Simulation summary

ordered Hf0.5Zr0.5O2 (Pc, no. 7), lanthanum dopant on a zirconium site next to a fluorine dopant on an oxygen site, polar orthorhombic phase, Hf and Zr in alternate (001) planes, charge +1, spin 1/2, on the O site with 2 Hf and 1 Zr at a mean 2.11 Å, about C1 symmetry, nucleus: F with 2 Hf at 2.11 to 2.19 Å and 1 La at 2.47 Å, part of the defect, 3.42 Å from the atom with the most spin
functional: DD-PBE0 on HSE06 geometries
remark: a lower, rearranged state exists
isotropic ¹⁹F hyperfine coupling a: 0.22 MHz
axial ¹⁹F hyperfine coupling b (A∥ = a + 2b): 1.27 MHz
net spin on the atom (in its Voronoi cell): 0.000 electrons

amorphous In-Ga-Zn-O (In:Ga:Zn = 10:1:1), O atom (bonded to 2 In, 1 Ga and 1 Zn; to 3 In and 1 Ga without the defect; 2.03 Å from the defect) at an O vacancy holding two H (charge 0; as two H on metals; the missing O was bonded to 2 Ga and 1 Zn; nearest metals Ga at 1.6 Å, Ga at 2.1 Å, Zn at 2.1 Å, Ga at 3.2 Å and In at 3.5 Å)
functional: r2SCAN
remark: not checked against measurements; a learned potential made the glass; includes a lasting rearrangement of the glass; with the core hole its sign may differ
initial-state O 1s binding-energy shift (relative to its element's mean in the defect-free film): 0.70 eV
initial-state O 1s binding-energy shift (relative to the same atom without the defect): 0.48 eV

Si3N4/Si(001), Si atom (bonded to 4 Si at 2.35 to 2.38 Å; 3.8 Å from the defect's centre; 9.3 Å into the Si from the interface) at a Si vacancy (charge 0; 9.3 Å into the Si from the interface) in a stack
functional: r2SCAN ΔSCF on HSE06 geometries
remark: atoms' shifts narrowly missed their lab check; one small model of the interface; the frozen core made Si's shifts 12% too large in test molecules
core-level Si 2p binding-energy shift (relative to the mean line inside the Si without the defect): -0.13 eV

α-cristobalite SiO2(101) with 4.9 single silanols per nm², band of the O-H stretch of hydrogen-bonded OH bonded to Hf and Si (one mode per cell) at the reacting site before the step O-HfCl3* + HCOOH → O-HfCl2(O2CH)* + HCl (earlier: HfCl4 binds at O-H and loses Cl as HCl), 1.6 nm² cell
functional: PBEsol
remark: not checked against measurements
infrared intensity (per cell, field normal to the surface): 1.7 km/mol

bare Co(0001), Br atom (bonded to Hf, and to Co of the surface; one of 2 alike) of intact adsorbed HfBr4, coverage 1.19 per nm²
functional: r2SCAN ΔSCF on r2SCAN+rVV10 geometries
remark: its lab check passed, but had no case like this
core-level Br 3d5/2 binding energy (from the Fermi level, calibrated to one measured line): 68.98 eV

amorphous indium-gallium oxide (1:1 In:Ga), Ga atom (bonded to 4 O; 2.87 Å from the defect) at an O vacancy (charge +2; the missing O was bonded to 3 Ga; nearest metals Ga at 2.2 Å, Ga at 2.2 Å, Ga at 2.8 Å, Ga at 2.9 Å and Ga at 3.5 Å)
functional: r2SCAN
remark: such values missed their lab check; a learned potential made the glass
quadrupole coupling C_Q of ⁷¹Ga: 7.8 MHz
field-gradient asymmetry η: 0.85

pristine Ru(0001), band of the rock of CH3 bonded to N (the highest in wavenumber of 3 such; one mode per cell) at the reacting site after the step SiMe3* → SiMe2* + Me* (earlier: SiMe3(NMe2) dissociates at its bond to NMe2), 1.0 nm² cell
functional: r2SCAN+rVV10
remark: the product may have lower forms
share of the named motion in the band: 75 %

near-interface Si vacancy in SiO2/Si0.75Ge0.25(110) with the Si0.75Ge0.25 strained to match Si, 0.8 Å into the Si0.75Ge0.25 from interface 1, at a site bonded to 1 O + 3 Si
functional: r2SCAN
remark: one site in one model; includes a wider rearrangement of the stack; a charge may be bound only by the small cell; the same calculation in HSE06 missed its lab check
transition level above valence band of Si0.75Ge0.25 (0/-1): 0.21 eV